{"formula": "ZnMoN2", "sg": "P63/mmc", "xc": "DD-r2SCANH with spin-orbit coupling", "DD-r²SCANH Eg(min. direct) − Eg(fundamental) [eV]": 1.30}
{"formula": "CuInSnSe4", "sg": "I-4", "xc": "DD-r2SCANH with spin-orbit coupling", "DD-r²SCANH Eg(min. direct) − Eg(fundamental) [eV]": 0.00}
{"formula": "Cs2SiH2Br4", "sg": "I4/mmm", "xc": "DD-r2SCANH with spin-orbit coupling", "DD-r²SCANH Eg(min. direct) − Eg(fundamental) [eV]": 0.06}
{"formula": "cubic sodium selenoantimonate", "xc": "DD-r2SCANH with spin-orbit coupling", "DD-r²SCANH Eg(min. direct) − Eg(fundamental) [eV]": 0.00}